- Mo4S7Te [P3m1], neutral S vacancy (site 4 of 7), 36-atom cell, from the pure elements: HSE06+D3(BJ) (remark: doubtful: it includes the strain energy of another functional's geometry) defect formation energy 4.00 eV
- Al4Pt4Sr3 [#121], point defect Pt_Al (q = 0), 33-atom supercell, elemental reference states: DFT (r2SCAN) defect formation energy 0.44 eV
- Mo3TaGe4Si4 [#6], point defect V_Si (q = 0) (next to 2 Ge, 2 Mo, 2 Si and 2 Ta), 24-atom supercell, elemental reference states: DFT (PBEsol) defect formation energy 3.14 eV
- TiHf2SSe5 [#156], point defect V_Hf (q = 0) (next to 3 S and 3 Se), 36-atom supercell, elemental reference states: r2SCAN+D3(BJ)-ATM (remark: doubtful: the cell, or its vacuum, may be too small for this result) defect formation energy 6.97 eV
- AuCo3Sb12 [#148], point defect V_Co (q = 0), 32-atom supercell, elemental reference states: r2SCAN+rVV10 (remark: doubtful: it includes the strain energy of another functional's geometry) defect formation energy 1.42 eV
- PbTa2K3O9 [#164], point defect V_K (q = 0) (site 2 of 2), 30-atom supercell, elemental reference states: DFT-LDA (remark: doubtful: it includes the strain energy of another functional's geometry) defect formation energy 5.52 eV
- CaBi2O6 [P-31m], neutral He interstitial, 27-atom cell, from the pure elements: DFT-LDA (remark: doubtful: it includes the strain energy of another functional's geometry) defect formation energy 0.49 eV
- GeSiO4 [P-421m], neutral O vacancy (next to 2 Ge and 1 Si), 24-atom cell, from the pure elements: MS2 (remark: doubtful: it includes the strain energy of another functional's geometry) defect formation energy 4.87 eV
- ZrLa2SrO6 [#146], point defect V_La (q = 0) (site 1 of 2), 70-atom supercell, elemental reference states: r2SCAN+D3(BJ) (remark: doubtful: it includes the strain energy of another functional's geometry) defect formation energy 12.55 eV
- BiSnSbTe4, point defect Sn_Sb (q = 0) in a sheet, 28-atom supercell, elemental reference states: DFT (r2SCAN) defect formation energy -0.02 eV
- NiMg5 [#189], point defect Mg_Ni (q = 0), supercell size: 36 atoms, chemical potential limit: Ni-rich: MS-B86bl (remark: doubtful: it includes the strain energy of another functional's geometry) defect formation energy 0.20 eV
- In5Ni [#140], point defect V_In (q = 0) (10-fold site), supercell size: 24 atoms, chemical potential limit: In-rich: DFT (PBEsol) (remark: doubtful) defect formation energy 0.39 eV